Computed values

| formula | space group | functional | volume [A^3/atom] |
|---|---|---|---|
| Pt2K4Rb5C4I5 | C2/m | rev-vdW-DF2 | 37.1 |